Relaxed structures from a DFT study of interstitial Be at the threading edge (a-type) dislocation in AlN (P63mc)

They can include metastable forms and reference structures, such as a clean host or a free molecule. Learned potentials proposed many of the starting structures, and made any amorphous part.

The defect in the perfect supercell (Al336BeN336), relaxed in r2SCAN:
673
Lattice="17.088 -18.8346 0 20.1949 18.8346 0 0 0 9.9566" pbc="T T T"
Al 16.969 -17.11 0.106
Al 18.641 -14.216 0.106
Al 3.225 1.725 0.106
N 17.06 -17.058 1.946
N 15.535 -14.352 1.875
N 21.748 -14.352 1.875
N 18.641 -14.32 1.946
N 10.88 -11.664 1.885
N 13.987 -11.663 1.884
N 23.296 -11.663 1.884
N 17.082 -11.646 1.877
N 20.201 -11.646 1.877
N 9.325 -8.973 1.885
N 12.431 -8.972 1.884
N 15.532 -8.962 1.884
N 18.642 -8.961 1.884
N 21.751 -8.961 1.884
N 24.852 -8.971 1.884
N 7.771 -6.284 1.885
N 10.878 -6.282 1.885
N 13.981 -6.276 1.884
N 17.088 -6.273 1.884
N 20.196 -6.272 1.884
N 23.303 -6.274 1.884
N 26.406 -6.28 1.885
N 29.511 -6.282 1.885
N 6.22 -3.596 1.884
N 9.326 -3.592 1.884
N 12.43 -3.587 1.884
N 15.535 -3.584 1.884
N 18.642 -3.583 1.884
N 21.749 -3.583 1.884
N 24.854 -3.586 1.884
N 27.958 -3.59 1.884
N 31.064 -3.592 1.884
N 1.553 -0.898 1.875
N 4.67 -0.911 1.877
N 7.775 -0.902 1.884
N 10.879 -0.898 1.884
N 13.984 -0.895 1.884
N 17.089 -0.893 1.884
N 20.195 -0.892 1.884
N 23.301 -0.893 1.884
N 26.406 -0.895 1.884
N 29.51 -0.899 1.884
N 32.614 -0.902 1.884
N 35.719 -0.911 1.877
N 3.135 1.776 1.946
N 6.23 1.791 1.877
N 9.329 1.793 1.884
N 12.432 1.795 1.884
N 15.536 1.797 1.884
N 18.642 1.798 1.885
N 21.748 1.798 1.885
N 24.854 1.797 1.885
N 27.958 1.795 1.884
N 31.06 1.793 1.884
N 34.159 1.791 1.877
N 7.762 4.48 1.884
N 10.871 4.483 1.884
N 13.98 4.486 1.885
N 17.088 4.487 1.885
N 20.195 4.488 1.885
N 23.302 4.488 1.885
N 26.41 4.486 1.885
N 29.518 4.483 1.884
N 32.627 4.48 1.884
N 9.315 7.171 1.885
N 12.424 7.173 1.885
N 15.533 7.176 1.885
N 18.641 7.178 1.885
N 21.749 7.179 1.885
N 24.857 7.177 1.885
N 27.965 7.174 1.885
N 10.87 9.862 1.885
N 13.977 9.863 1.885
N 17.087 9.867 1.885
N 20.195 9.869 1.885
N 23.303 9.869 1.885
N 26.411 9.866 1.885
N 15.531 12.552 1.885
N 18.641 12.558 1.884
N 21.749 12.561 1.885
N 24.856 12.558 1.885
N 17.082 15.239 1.884
N 20.194 15.251 1.884
N 23.303 15.251 1.884
Al 13.983 -15.25 2.478
Al 17.074 -15.24 2.487
Al 20.209 -15.24 2.486
Al 12.433 -12.561 2.474
Al 15.537 -12.559 2.478
Al 21.746 -12.559 2.478
Al 18.642 -12.505 2.489
Al 10.878 -9.87 2.474
Al 13.984 -9.869 2.474
Al 17.085 -9.853 2.475
Al 20.198 -9.852 2.474
Al 23.299 -9.868 2.474
Al 26.404 -9.869 2.474
Al 9.325 -7.18 2.474
Al 12.431 -7.178 2.474
Al 15.534 -7.169 2.474
Al 18.642 -7.167 2.474
Al 21.749 -7.169 2.474
Al 24.853 -7.177 2.474
Al 27.958 -7.179 2.474
Al 4.661 -4.484 2.474
Al 7.773 -4.491 2.474
Al 10.879 -4.488 2.474
Al 13.983 -4.482 2.474
Al 17.089 -4.479 2.474
Al 20.195 -4.479 2.474
Al 23.301 -4.481 2.474
Al 26.405 -4.486 2.474
Al 29.51 -4.489 2.474
Al 3.107 -1.793 2.477
Al 6.225 -1.805 2.474
Al 9.329 -1.799 2.474
Al 12.432 -1.794 2.474
Al 15.537 -1.791 2.474
Al 18.642 -1.789 2.474
Al 21.748 -1.79 2.474
Al 24.853 -1.792 2.474
Al 27.957 -1.796 2.474
Al 31.06 -1.799 2.474
Al 34.165 -1.805 2.474
Al 1.553 0.879 2.486
Al 4.706 0.869 2.489
Al 7.781 0.892 2.474
Al 10.881 0.896 2.474
Al 13.984 0.899 2.474
Al 17.089 0.901 2.474
Al 20.195 0.901 2.474
Al 23.301 0.9 2.474
Al 26.405 0.898 2.474
Al 29.508 0.895 2.474
Al 32.608 0.892 2.474
Al 35.683 0.869 2.488
Al 6.212 3.585 2.478
Al 9.318 3.586 2.474
Al 12.426 3.589 2.474
Al 15.534 3.591 2.474
Al 18.642 3.591 2.474
Al 21.749 3.592 2.474
Al 24.856 3.591 2.474
Al 27.963 3.589 2.474
Al 31.071 3.586 2.474
Al 7.762 6.274 2.474
Al 10.87 6.277 2.474
Al 13.979 6.279 2.474
Al 17.087 6.281 2.474
Al 20.195 6.282 2.474
Al 23.303 6.282 2.474
Al 26.41 6.28 2.474
Al 29.519 6.277 2.474
Al 12.424 8.966 2.474
Al 15.533 8.97 2.474
Al 18.642 8.972 2.474
Al 21.749 8.972 2.474
Al 24.856 8.971 2.474
Al 27.964 8.968 2.474
Al 13.977 11.656 2.474
Al 17.087 11.66 2.474
Al 20.195 11.663 2.474
Al 23.302 11.663 2.474
Al 26.41 11.659 2.474
Al 15.528 14.344 2.474
Al 18.641 14.351 2.474
Al 21.748 14.355 2.474
Al 20.194 17.042 2.477
N 13.99 -15.252 4.379
N 17.087 -15.248 4.358
N 20.195 -15.248 4.359
N 12.434 -12.561 4.375
N 15.543 -12.564 4.379
N 21.74 -12.564 4.379
N 18.642 -12.506 4.351
N 10.878 -9.87 4.374
N 13.985 -9.871 4.375
N 17.086 -9.852 4.372
N 20.198 -9.852 4.372
N 23.298 -9.87 4.375
N 26.404 -9.87 4.374
N 9.325 -7.18 4.374
N 12.431 -7.179 4.374
N 15.535 -7.169 4.373
N 18.642 -7.166 4.373
N 21.749 -7.169 4.373
N 24.852 -7.178 4.374
N 27.958 -7.179 4.374
N 4.66 -4.482 4.375
N 7.774 -4.491 4.373
N 10.88 -4.489 4.373
N 13.984 -4.483 4.373
N 17.089 -4.479 4.373
N 20.195 -4.479 4.373
N 23.301 -4.481 4.373
N 26.405 -4.487 4.374
N 29.51 -4.489 4.373
N 3.106 -1.786 4.379
N 6.226 -1.805 4.372
N 9.329 -1.799 4.373
N 12.433 -1.794 4.373
N 15.537 -1.791 4.373
N 18.642 -1.789 4.373
N 21.748 -1.79 4.373
N 24.853 -1.792 4.373
N 27.956 -1.796 4.373
N 31.06 -1.8 4.373
N 34.164 -1.805 4.372
N 1.553 0.895 4.358
N 4.705 0.87 4.351
N 7.782 0.891 4.372
N 10.881 0.895 4.373
N 13.984 0.899 4.373
N 17.09 0.901 4.374
N 20.195 0.901 4.374
N 23.301 0.9 4.374
N 26.405 0.898 4.373
N 29.508 0.895 4.373
N 32.607 0.891 4.372
N 35.684 0.87 4.351
N 6.205 3.583 4.379
N 9.316 3.587 4.375
N 12.426 3.589 4.374
N 15.534 3.591 4.374
N 18.642 3.592 4.374
N 21.749 3.592 4.374
N 24.856 3.591 4.374
N 27.963 3.589 4.374
N 31.073 3.586 4.375
N 7.761 6.274 4.375
N 10.87 6.277 4.374
N 13.979 6.279 4.374
N 17.088 6.281 4.374
N 20.195 6.282 4.374
N 23.303 6.282 4.374
N 26.41 6.28 4.374
N 29.519 6.277 4.374
N 12.424 8.967 4.374
N 15.533 8.97 4.374
N 18.642 8.972 4.374
N 21.749 8.972 4.374
N 24.856 8.971 4.374
N 27.964 8.969 4.374
N 13.977 11.656 4.374
N 17.088 11.661 4.374
N 20.196 11.664 4.374
N 23.302 11.663 4.374
N 26.409 11.66 4.374
N 15.528 14.344 4.373
N 18.642 14.353 4.375
N 21.748 14.356 4.375
N 20.196 17.049 4.379
Al 17.053 -17.063 4.9
Al 18.641 -14.311 4.9
Al 3.142 1.772 4.9
Al 15.551 -14.361 4.99
Al 21.731 -14.361 4.99
Al 10.88 -11.664 4.964
Al 13.989 -11.666 4.967
Al 23.294 -11.666 4.967
Al 17.086 -11.644 4.967
Al 20.197 -11.644 4.967
Al 9.325 -8.973 4.963
Al 12.432 -8.973 4.964
Al 15.533 -8.962 4.963
Al 18.642 -8.959 4.962
Al 21.751 -8.961 4.963
Al 24.851 -8.972 4.964
Al 7.771 -6.283 4.963
Al 10.878 -6.282 4.963
Al 13.981 -6.276 4.963
Al 17.088 -6.272 4.963
Al 20.196 -6.272 4.963
Al 23.302 -6.275 4.963
Al 26.405 -6.281 4.963
Al 29.511 -6.282 4.963
Al 6.22 -3.596 4.963
Al 9.326 -3.593 4.963
Al 12.43 -3.588 4.963
Al 15.536 -3.584 4.963
Al 18.642 -3.583 4.963
Al 21.749 -3.583 4.963
Al 24.854 -3.586 4.963
Al 27.958 -3.59 4.963
Al 31.063 -3.593 4.963
Al 1.553 -0.879 4.989
Al 4.674 -0.909 4.967
Al 7.776 -0.903 4.962
Al 10.88 -0.898 4.963
Al 13.984 -0.895 4.963
Al 17.089 -0.893 4.963
Al 20.195 -0.892 4.963
Al 23.301 -0.893 4.963
Al 26.405 -0.896 4.963
Al 29.509 -0.899 4.963
Al 32.613 -0.903 4.962
Al 35.716 -0.909 4.967
Al 6.229 1.786 4.967
Al 9.329 1.792 4.963
Al 12.432 1.795 4.963
Al 15.536 1.797 4.963
Al 18.642 1.798 4.963
Al 21.748 1.798 4.963
Al 24.854 1.797 4.963
Al 27.958 1.795 4.963
Al 31.06 1.792 4.963
Al 34.16 1.786 4.967
Al 7.759 4.48 4.967
Al 10.87 4.483 4.964
Al 13.979 4.486 4.963
Al 17.088 4.488 4.963
Al 20.195 4.488 4.963
Al 23.302 4.488 4.963
Al 26.41 4.486 4.963
Al 29.519 4.484 4.964
Al 32.631 4.479 4.967
Al 9.314 7.171 4.964
Al 12.423 7.173 4.963
Al 15.533 7.176 4.963
Al 18.641 7.178 4.963
Al 21.749 7.179 4.963
Al 24.857 7.177 4.963
Al 27.965 7.175 4.963
Al 10.869 9.862 4.963
Al 13.978 9.863 4.963
Al 17.087 9.867 4.963
Al 20.195 9.87 4.963
Al 23.302 9.869 4.963
Al 26.41 9.866 4.963
Al 15.53 12.552 4.963
Al 18.642 12.559 4.964
Al 21.749 12.562 4.964
Al 24.856 12.559 4.964
Al 17.081 15.239 4.963
Al 20.195 15.255 4.967
Al 23.301 15.255 4.967
N 16.974 -17.109 6.741
N 18.642 -14.22 6.742
N 3.221 1.726 6.742
N 15.59 -14.384 6.889
N 21.693 -14.384 6.889
N 10.883 -11.666 6.864
N 13.996 -11.672 6.867
N 23.287 -11.672 6.867
N 17.081 -11.629 6.864
N 20.202 -11.628 6.864
N 9.326 -8.974 6.863
N 12.434 -8.975 6.864
N 15.53 -8.958 6.862
N 18.642 -8.955 6.862
N 21.753 -8.957 6.862
N 24.849 -8.974 6.864
N 7.772 -6.285 6.863
N 10.879 -6.283 6.863
N 13.98 -6.275 6.862
N 17.087 -6.271 6.863
N 20.197 -6.27 6.863
N 23.303 -6.273 6.862
N 26.405 -6.281 6.863
N 29.511 -6.283 6.863
N 6.223 -3.6 6.862
N 9.327 -3.594 6.863
N 12.43 -3.587 6.863
N 15.535 -3.584 6.863
N 18.642 -3.582 6.863
N 21.749 -3.583 6.863
N 24.854 -3.585 6.863
N 27.957 -3.59 6.863
N 31.062 -3.594 6.863
N 4.685 -0.921 6.864
N 7.78 -0.905 6.862
N 10.881 -0.898 6.863
N 13.984 -0.895 6.863
N 17.089 -0.893 6.863
N 20.195 -0.892 6.863
N 23.301 -0.893 6.863
N 26.405 -0.895 6.863
N 29.507 -0.899 6.863
N 32.609 -0.905 6.862
N 35.704 -0.921 6.864
N 1.553 -0.834 6.889
N 6.246 1.783 6.864
N 9.334 1.792 6.862
N 12.433 1.795 6.862
N 15.537 1.797 6.863
N 18.642 1.798 6.863
N 21.748 1.798 6.863
N 24.853 1.797 6.863
N 27.956 1.795 6.863
N 31.055 1.792 6.862
N 34.144 1.783 6.864
N 7.75 4.477 6.867
N 10.868 4.482 6.864
N 13.979 4.486 6.863
N 17.088 4.488 6.863
N 20.195 4.489 6.863
N 23.303 4.488 6.863
N 26.411 4.486 6.863
N 29.521 4.483 6.864
N 32.639 4.476 6.867
N 9.311 7.169 6.864
N 12.422 7.172 6.863
N 15.532 7.176 6.863
N 18.641 7.178 6.863
N 21.749 7.179 6.863
N 24.857 7.178 6.863
N 27.967 7.174 6.863
N 10.869 9.861 6.863
N 13.977 9.862 6.863
N 17.087 9.867 6.863
N 20.195 9.871 6.863
N 23.303 9.87 6.863
N 26.411 9.866 6.863
N 15.53 12.55 6.863
N 18.642 12.562 6.864
N 21.749 12.565 6.864
N 24.855 12.561 6.864
N 17.079 15.235 6.862
N 20.197 15.264 6.867
N 23.3 15.264 6.867
Al 14.014 -15.258 7.447
Al 17.248 -15.342 7.387
Al 20.035 -15.341 7.387
Al 15.559 -12.582 7.447
Al 21.724 -12.581 7.447
Al 18.642 -12.518 7.423
Al 3.099 -1.762 7.447
Al 6.23 -1.809 7.45
Al 34.159 -1.809 7.45
Al 4.695 0.876 7.423
Al 7.788 0.889 7.45
Al 32.601 0.889 7.45
Al 35.694 0.875 7.423
Al 1.553 1.08 7.387
Al 6.181 3.577 7.447
Al 20.203 17.073 7.447
Al 12.439 -12.564 7.452
Al 10.88 -9.872 7.452
Al 13.989 -9.874 7.451
Al 23.294 -9.873 7.451
Al 26.403 -9.871 7.452
Al 17.084 -9.846 7.45
Al 20.199 -9.846 7.45
Al 9.326 -7.181 7.452
Al 12.432 -7.18 7.452
Al 15.533 -7.168 7.452
Al 18.642 -7.164 7.451
Al 21.75 -7.167 7.452
Al 24.851 -7.179 7.452
Al 27.957 -7.18 7.452
Al 4.659 -4.477 7.451
Al 7.775 -4.493 7.452
Al 10.88 -4.489 7.452
Al 13.983 -4.482 7.452
Al 17.089 -4.478 7.452
Al 20.196 -4.478 7.452
Al 23.302 -4.481 7.452
Al 26.405 -4.487 7.452
Al 29.509 -4.49 7.452
Al 9.331 -1.801 7.451
Al 12.433 -1.794 7.452
Al 15.537 -1.79 7.452
Al 18.642 -1.789 7.452
Al 21.748 -1.789 7.452
Al 24.853 -1.792 7.452
Al 27.956 -1.796 7.452
Al 31.058 -1.801 7.451
Al 10.883 0.896 7.452
Al 13.985 0.899 7.452
Al 17.09 0.901 7.452
Al 20.195 0.901 7.452
Al 23.301 0.901 7.452
Al 26.405 0.898 7.452
Al 29.506 0.895 7.452
Al 9.311 3.585 7.451
Al 12.425 3.589 7.452
Al 15.534 3.591 7.452
Al 18.642 3.592 7.452
Al 21.749 3.592 7.452
Al 24.856 3.591 7.452
Al 27.965 3.589 7.452
Al 31.078 3.585 7.451
Al 7.755 6.271 7.452
Al 10.868 6.276 7.452
Al 13.978 6.279 7.452
Al 17.087 6.281 7.452
Al 20.195 6.282 7.452
Al 23.303 6.282 7.452
Al 26.411 6.28 7.452
Al 29.521 6.277 7.452
Al 12.423 8.966 7.452
Al 15.533 8.97 7.452
Al 18.642 8.972 7.452
Al 21.749 8.973 7.452
Al 24.856 8.972 7.452
Al 27.965 8.968 7.452
Al 13.976 11.655 7.452
Al 17.088 11.662 7.452
Al 20.196 11.665 7.452
Al 23.301 11.665 7.452
Al 26.409 11.661 7.452
Al 15.527 14.342 7.452
Al 18.643 14.358 7.451
Al 21.748 14.362 7.452
Be 18.64 -16.146 8.938
N 18.642 -12.518 9.347
N 4.695 0.876 9.347
N 35.694 0.876 9.346
N 14.005 -15.258 9.352
N 17.177 -15.3 9.426
N 20.105 -15.3 9.426
N 12.438 -12.563 9.353
N 15.555 -12.574 9.352
N 21.727 -12.574 9.352
N 10.88 -9.871 9.352
N 13.989 -9.874 9.352
N 23.294 -9.873 9.352
N 26.403 -9.871 9.352
N 17.087 -9.847 9.35
N 20.197 -9.847 9.35
N 9.325 -7.18 9.352
N 12.433 -7.18 9.352
N 15.535 -7.168 9.352
N 18.642 -7.164 9.351
N 21.749 -7.168 9.352
N 24.851 -7.179 9.352
N 27.957 -7.18 9.352
N 4.659 -4.477 9.352
N 7.775 -4.492 9.352
N 10.88 -4.49 9.352
N 13.984 -4.483 9.352
N 17.089 -4.478 9.352
N 20.196 -4.478 9.352
N 23.301 -4.481 9.352
N 26.404 -4.487 9.352
N 29.509 -4.49 9.352
N 3.104 -1.769 9.352
N 6.231 -1.807 9.35
N 9.332 -1.801 9.351
N 12.433 -1.794 9.352
N 15.537 -1.791 9.352
N 18.643 -1.789 9.352
N 21.748 -1.79 9.352
N 24.853 -1.792 9.352
N 27.955 -1.797 9.352
N 31.058 -1.801 9.351
N 34.158 -1.807 9.35
N 7.786 0.887 9.35
N 10.882 0.895 9.352
N 13.985 0.899 9.352
N 17.09 0.901 9.352
N 20.195 0.901 9.352
N 23.301 0.9 9.352
N 26.405 0.898 9.352
N 29.507 0.894 9.352
N 32.603 0.887 9.35
N 1.553 0.999 9.426
N 6.19 3.577 9.352
N 9.312 3.585 9.352
N 12.424 3.589 9.352
N 15.534 3.591 9.352
N 18.642 3.592 9.352
N 21.749 3.592 9.352
N 24.856 3.591 9.352
N 27.965 3.589 9.352
N 31.077 3.585 9.352
N 7.757 6.272 9.353
N 10.868 6.276 9.352
N 13.978 6.279 9.352
N 17.087 6.282 9.352
N 20.195 6.282 9.352
N 23.303 6.282 9.352
N 26.411 6.28 9.352
N 29.521 6.277 9.352
N 12.423 8.966 9.352
N 15.533 8.97 9.352
N 18.642 8.973 9.352
N 21.749 8.973 9.352
N 24.856 8.972 9.352
N 27.965 8.968 9.352
N 13.977 11.656 9.352
N 17.088 11.662 9.352
N 20.196 11.665 9.352
N 23.301 11.665 9.352
N 26.409 11.661 9.352
N 15.527 14.344 9.352
N 18.643 14.358 9.352
N 21.748 14.361 9.353
N 20.198 17.065 9.352
Al 15.56 -14.367 9.932
Al 21.722 -14.367 9.932
Al 10.882 -11.665 9.941
Al 13.993 -11.671 9.939
Al 23.29 -11.67 9.939
Al 17.079 -11.631 9.937
Al 20.204 -11.631 9.937
Al 9.326 -8.974 9.941
Al 12.433 -8.975 9.941
Al 15.532 -8.96 9.942
Al 18.642 -8.955 9.941
Al 21.752 -8.959 9.942
Al 24.85 -8.974 9.941
Al 7.772 -6.284 9.941
Al 10.879 -6.283 9.941
Al 13.981 -6.275 9.941
Al 17.088 -6.271 9.941
Al 20.196 -6.271 9.941
Al 23.302 -6.274 9.941
Al 26.405 -6.281 9.941
Al 29.511 -6.283 9.941
Al 6.222 -3.598 9.942
Al 9.328 -3.594 9.941
Al 12.431 -3.588 9.941
Al 15.536 -3.584 9.941
Al 18.642 -3.582 9.941
Al 21.749 -3.583 9.941
Al 24.854 -3.586 9.941
Al 27.957 -3.59 9.941
Al 31.062 -3.594 9.941
Al 1.553 -0.867 9.931
Al 4.681 -0.921 9.937
Al 7.781 -0.906 9.941
Al 10.881 -0.899 9.941
Al 13.984 -0.895 9.941
Al 17.09 -0.893 9.941
Al 20.195 -0.892 9.941
Al 23.301 -0.893 9.941
Al 26.405 -0.896 9.941
Al 29.508 -0.9 9.941
Al 32.608 -0.905 9.941
Al 35.708 -0.921 9.937
Al 6.244 1.786 9.937
Al 9.331 1.792 9.942
Al 12.432 1.795 9.942
Al 15.536 1.797 9.941
Al 18.642 1.798 9.941
Al 21.748 1.798 9.941
Al 24.853 1.797 9.941
Al 27.957 1.795 9.942
Al 31.057 1.791 9.942
Al 34.145 1.786 9.937
Al 7.753 4.478 9.94
Al 10.868 4.483 9.941
Al 13.979 4.486 9.941
Al 17.087 4.488 9.941
Al 20.195 4.489 9.941
Al 23.303 4.488 9.941
Al 26.411 4.486 9.941
Al 29.521 4.483 9.941
Al 32.636 4.478 9.939
Al 9.312 7.17 9.941
Al 12.423 7.173 9.941
Al 15.533 7.176 9.941
Al 18.641 7.179 9.941
Al 21.749 7.179 9.941
Al 24.857 7.178 9.941
Al 27.966 7.174 9.941
Al 10.869 9.861 9.941
Al 13.977 9.863 9.941
Al 17.087 9.868 9.941
Al 20.195 9.871 9.941
Al 23.303 9.87 9.941
Al 26.411 9.867 9.941
Al 15.53 12.551 9.941
Al 18.642 12.562 9.941
Al 21.749 12.564 9.941
Al 24.855 12.561 9.941
Al 17.08 15.237 9.942
Al 20.197 15.26 9.939
Al 23.3 15.26 9.939
